DFT results

Formula & Space group & Functional & Remark & top zone-centre optical mode [cm^-1] \\
\hline
Ca5(PO4)3F & P63/m & DFT (r2SCAN) & without LO-TO splitting & 1134 \\
cubic BaSrNiWO6 & No. 216 & r2SCAN+U & without LO-TO splitting & 842 \\